{"compound": "Pb2SeS", "space_group": "Amm2, no. 38", "method": "r²SCAN+rVV10", "volume [Å^3/atom]": 27}
{"compound": "Y2CdSe4", "space_group": "Cmc21, no. 36", "method": "HSE06", "computed electronic band gap [eV]": 1.9}
{"compound": "BiAlS3", "space_group": "Pm, no. 6", "method": "r²SCAN+rVV10", "shear modulus of elasticity [GPa]": 16, "Young's modulus E [GPa]": 41}
{"compound": "Cs12Ag5BiCuTa5Te20Se4", "space_group": "F222", "system": "neutral Ag vacancy", "method": "r²SCAN+rVV10", "vacancy-induced Δμ_tot [Bohr magnetons]": 0.89}
{"compound": "(110) GaAlN2 surface", "space_group": "I-42d, no. 122", "method": "r²SCAN+rVV10", "specific surface energy [J/m2]": 2.5}
{"compound": "Hf2N2Se", "space_group": "P-3m1, no. 164", "method": "HSE06", "volume [Å^3/atom]": 15}
{"compound": "BeZn2", "space_group": "I4/mcm, no. 140", "method": "r²SCAN", "volume [Å^3/atom]": 12}
{"compound": "ScAl3N4", "space_group": "I-42m, no. 121", "method": "r²SCAN", "bulk elastic modulus [GPa]": 191}
{"compound": "SrC2-II", "method": "r²SCAN+rVV10", "net spin moment [μB/atom]": 0.0}
{"compound": "PbHg6In8Te20", "space_group": "I-4, no. 82", "method": "r²SCAN+rVV10", "ρ [g/cm3]": 6.59, "signed distance to the hull of all other phases (positive above) [meV per atom]": 33, "E_coh per atom [eV/atom]": 2.57}
{"compound": "KHf3N4", "space_group": "R-3m, no. 166", "system": "substrate: TiN(111)", "method": "r²SCAN", "ε_misfit on TiN(111) (best simple lattice match) [%]": 7.6, "ε_misfit on TiN(111) (best match with symmetry retained) [%]": 6.7, "ε_misfit for the best simple lattice match to TiN(111) without symmetry breaking [%]": 7.6, "MCIA on TiN(111) (mismatch ≤ 2%) [Å²]": 147}
{"compound": "(010) B23C18N23 surface", "space_group": "Cm, no. 8", "method": "r²SCAN", "specific surface energy [J/m2]": 3.7}